[derived from HSE06, and from the study of doping limits (r2SCAN, against HSE06's band edges)] Al17LiTe32Zn6 in No. 3: span between the two doping limits = 0.66 eV
[derived from HSE06, and from the study of doping limits (r2SCAN, against HSE06's band edges)] Ag2CdS4Si in No. 14: span between the two doping limits = 0.85 eV
[derived from HSE06, and from the study of doping limits (r2SCAN+rVV10, against HSE06's band edges)] Al25Cu5S39Te in No. 1: span between the two doping limits = 0.82 eV
[derived from HSE06+D3, and from the study of doping limits (r2SCAN, against HSE06's band edges)] chalcopyrite magnesium germanium phosphide: span between the two doping limits = 1.42 eV
[derived from HSE06, and from the study of doping limits (r2SCAN, against HSE06's band edges)] BeGeP2 in I-42d: span between the two doping limits = 1.97 eV
[derived from HSE06, and from the study of doping limits (r2SCAN+rVV10, against HSE06's band edges)] GaIn4Mg10Na5Te20 in No. 4: span between the two doping limits = 0.57 eV
[derived from HSE06, and from the study of doping limits (r2SCAN+rVV10, against HSE06's band edges)] MgInPTe in Pmn21: span between the two doping limits = 1.23 eV
[derived from HSE06, and from the study of doping limits (r2SCAN+rVV10, against HSE06's band edges)] AlGaMg4Na2Te8 in No. 1: span between the two doping limits = 0.48 eV
[derived from HSE06, and from the study of doping limits (r2SCAN, against HSE06's band edges)] LiMgNaSiTe4 in No. 82: span between the two doping limits = 0.60 eV
[derived from HSE06, and from the study of doping limits (r2SCAN+rVV10, against HSE06's band edges)] CsGa5Se9Te3Zn4 in No. 1: span between the two doping limits = 0.81 eV
[derived from HSE06, and from the study of doping limits (r2SCAN+rVV10, against HSE06's band edges)] HS2Sc in No. 156: span between the two doping limits = 0.71 eV
[derived from HSE06, and from the study of doping limits (r2SCAN, against HSE06's band edges)] Ag4LuS8Sc3 in No. 156: span between the two doping limits = 0.52 eV
[derived from HSE06, and from the study of doping limits (r2SCAN+rVV10, against HSE06's band edges)] Hg3K2S4 in No. 60: span between the two doping limits = 1.76 eV
[derived from HSE06, and from the study of doping limits (r2SCAN, against HSE06's band edges)] YAg4Sc3S8 in P3m1: span between the two doping limits = 0.47 eV
[derived from HSE06, and from the study of doping limits (r2SCAN, against HSE06's band edges)] Al2CuGa2Ge8Li3N16 in No. 1: span between the two doping limits = 0.96 eV
[derived from HSE06, and from the study of doping limits (r2SCAN+rVV10, against HSE06's band edges)] CaY3ZnInSe8 in Pmc21: span between the two doping limits = 0.77 eV